Crystal  Space group  Case  Method  Remark  Result
reaction AlH(Me-amd)* → Al(Me-amd)* + H* on Al-terminated θ-CuAl2(001)  -  Me-amd: N,N'-dimethylacetamidinate  harmonic transition-state theory on RPBE//rev-vdW-DF2  -  log₁₀ of the forward rate constant k_f (s⁻¹) at 200 °C 10.0; log₁₀ of the forward rate constant k_f (s⁻¹) at 300 °C 10.7; log₁₀ of the forward rate constant k_f (s⁻¹) at 400 °C 11.2; 300 °C reverse rate constant per site at unit coverages, log10(k/s⁻¹) 13.1
octafluorocyclobutane adsorbed on bare C54-TiSi2(001)  -  molecular adsorption, coverage 0.64 nm⁻²  optB88-vdW  the thin slab distorts; the surface is metastable, as it has a lower form; at best metastable, as a reacted form is lower in r2SCAN+rVV10  d_min(F_ads-Ti_surf) 2.46 angstrom
NH2NH(a) → NH2(a) + NH(a) on the copper (111) surface  -  -  harmonic transition-state theory on RPBE//rev-vdW-DF2  -  log₁₀ of the forward rate constant k_f (s⁻¹) at 200 °C 4.2; log₁₀ of the forward rate constant k_f (s⁻¹) at 300 °C 5.9; log₁₀ of the forward rate constant k_f (s⁻¹) at 400 °C 7.1; 300 °C reverse rate constant per site at unit coverages, log10(k/s⁻¹) 0.0
rutile SnO2  P42/mnm  vacancy of Sn, charge -1, spin 1/2, about C1 symmetry, nucleus: O with 1 O at 1.31 Å and 1 Sn at 2.39 Å, part of the defect and with the most spin  HSE06  the state is in doubt  oxygen-17 hyperfine interaction tensor eigenvalue closest to zero 44.2 MHz; oxygen-17 hyperfine interaction tensor eigenvalue with the middle absolute value 49.4 MHz; ¹⁷O HFC principal value A_ii (greatest in magnitude) -268 MHz; core spin-polarisation contribution to A_iso(¹⁷O) 88.2 MHz
an isolated pair of neutral Hg and Pb atoms  -  lowest electronic state found, relative to the separate atoms  scalar-relativistic r²SCAN  not checked against measurements; lacks spin-orbit coupling, which matters here  interaction energy ΔE_int at 2 Å 5.202 eV; interaction energy ΔE_int at 2.2 Å 1.665 eV; interaction energy ΔE_int at 2.4 Å 0.194 eV; interaction energy ΔE_int at 2.6 Å -0.358 eV; interaction energy ΔE_int at 2.8 Å -0.507 eV
CHCHCCCH* → CHCHCCC* + H* on Ni/Si-terminated NiSi(111)  -  -  r²SCAN+rVV10//rev-vdW-DF2  the same calculation in rev-vdW-DF2 missed its lab check  barrier height from the adsorbed reactant to the transition state 1.97 eV
amorphous SiO2 with 4.1 Si-CH3 per nm²  -  reaction Ru(tmm)(CO)3 → Ru(tmm)(CO)2* + CO (Ru(tmm)(CO)3 = tricarbonyl(trimethylenemethane)ruthenium), 1.45 nm² cell, gas at 10 Pa  transition-state theory on rev-vdW-DF2//r²SCAN+rVV10  not checked against measurements; may include the release of crowding strain; one patch of a glass that a learned potential made; the slab may have a lower form  Arrhenius desorption energy E_des of the gaseous product, T = 250 °C 0.12 eV; 250 °C desorption rate constant of the gaseous product, as log10(k/s⁻¹) 12.4
indium vacancy with 2 incorporated hydrogen atoms near the interface of amorphous HfO2 on amorphous In3GaZn2O8  -  at a depth of 3.2 Å in amorphous In3GaZn2O8 from interface 1  r²SCAN  one site in one model; not checked against measurements  energy required to remove 2 H as free atoms, with the charge staying at -1 9.05 eV; binding energy against dissociation into 2 free H atoms (positive = bound), at E_F = E_V + E_g/2 of amorphous In3GaZn2O8 9.05 eV; passivation energy gain relative to 2 free H atoms (positive = bound), for the Fermi level at E_C in a-In3GaZn2O8 8.24 eV
hexagonal GaN  -  boron atom occupying a gallium lattice site paired with hydrogen in an interstitial position (B_Ga–H_i), charge +1, Cs symmetry, local vibrational mode: the 12th highest of 13, in a phonon gap  r²SCAN  its lab check passed, but had no case like this  harmonic vibrational frequency 412 1/cm; harmonic wavenumber ν̃ after ¹¹B → ¹⁰B isotope substitution of the defect boron atom 416 1/cm
ZnEt2 adsorbed on hydroxylated anatase TiO2(001), with 4.7 terminal OH per nm²  -  molecular adsorption, coverage 0.78 nm⁻²  r²SCAN+rVV10  the real surface's reconstruction is left out  surface deformation energy 0.07 eV; deformation energy of the adsorbate 0.07 eV; E_int between the deformed adsorbate and surface -0.87 eV; dispersion component of the adsorption energy from the nonlocal correlation functional -0.34 eV
Σ73 (1 1 12)[1-10] symmetric tilt grain boundary in bcc Ta  -  -  r²SCAN + Landauer transport  this method missed its lab check  specific resistance (resistance × area) 0.523 fΩ m²; average reflection probability R 48.1 %; Landauer conductance per unit area 0.9198 ×10¹⁵ S/m²
ZrAl  Cmcm  ideal stoichiometry  RPBE + transition-state theory with r²SCAN vibrations  the same calculation in r2SCAN missed its lab check on diffusion in compounds; a lower path may exist  E_a of the formula-unit net-transport diffusivity (not tracer) at 300 °C, ∥ b 4.57 eV; log10[D_f.u. (cm² s⁻¹)] for net mass transport, not tracer diffusion, at 100 °C, ∥ b -61.5; log10[D_f.u. (cm² s⁻¹)] for net mass transport, not tracer diffusion, at 300 °C, ∥ b -40.0; log10[D_f.u. (cm² s⁻¹)] for net mass transport, not tracer diffusion, at 400 °C, ∥ b -34.0